First-principles data

Ag8Hg4Sn4S11ClSe4 (space group Cm, No. 8) / r²SCAN / lattice parameter a: 14.68 angstrom / b-axis lattice constant: 16.43 angstrom / lattice parameter c: 8.468 angstrom
Zr4GaGe7 (space group C2, No. 5) / HSE / density of electronic states g(E) within roughly 0.4 eV on either side of the Fermi level: 0.193 states/eV per atom
Bi6SbAs3Se4 (space group P1, No. 1) / GGA-PBEsol / density ρ: 7.876 g/cc / mean NN distance: 2.779 angstrom / lattice parameter a: 7.576 angstrom / b-axis lattice constant: 8.164 angstrom / lattice parameter c: 8.168 angstrom / average distance from Sb to its 5 nearest neighbors: 3.072 angstrom
Pd6Ag2B (space group Fm-3m, No. 225), neutral Ag vacancy defect, 36-site supercell / AM05 (remark: doubtful) / density of electronic states g(E) within roughly 0.4 eV on either side of the Fermi level: 0.666 states/eV per atom
Pd2AgCuIn (11-20) (space group R3m, No. 160), thickness t = 7.2 Å / PET-OMAD-S (machine-learned potential) / specific surface energy: 1.07 J/m²
Ir5InAl4 (space group P4/mmm), (101) surface, 8.8 Å film / GGA-PBEsol / work function φ: 4.19 eV
B3 BeSe, Rh on the Be site, site fraction 1/27 / r²SCAN / total spin moment ms of the cell: 3 μB / maximum local spin moment: 1.624 μB
CSi7 (space group P-4m2, No. 115), B on the Si site (site 2 of 4), site fraction 1/28 / GGA-PBEsol / density of electronic states g(E) within roughly 0.4 eV on either side of the Fermi level: 0.133 states/eV per atom
W2B3 (100) (space group Imm2, No. 44), thickness t = 9.1 Å / r²SCAN / specific surface energy: 3.48 J/m²
Pt4CuAg3Bi8 (space group P-3m1, No. 164) / optB88-vdW / density of electronic states g(E) within roughly 0.4 eV on either side of the Fermi level: 0.385 states/eV per atom
AgCdAlTe3 (space group Cm) / DD-r2SCANH / calculated max. energy gap near EF: 1.594 eV / calculated HOMO-LUMO energy gap ΔEHL: 1.594 eV
BaMg2FeH8 (10-10) (space group P-3m1, No. 164), thickness t = 7.8 Å / r²SCAN / calculated direct band gap: 2.209 eV
Ba2MgAg3Zn4 (space group C222, No. 21), Ga on the Zn site (site 1 of 3), site fraction 1/12 / PET-OMAD-S (machine-learned potential) / substitution energy: -0.30 eV
Ge2Sb2SeTe4 (space group Cm, No. 8), Sn on the Sb site (next to 2 Se and 4 Te), site fraction 1/8 / r²SCAN (remark: doubtful) / substitution energy: -0.30 eV
Ag3Au3In2 (space group C2, No. 5) / MACE-MPA-0 (machine-learned potential) / volume: 18.9 A^3/atom
Cs2PtCl2Br2 (space group Pmm2) / HSE / lattice parameter a: 4.865 angstrom / b-axis lattice constant: 7.691 angstrom / lattice parameter c: 7.688 angstrom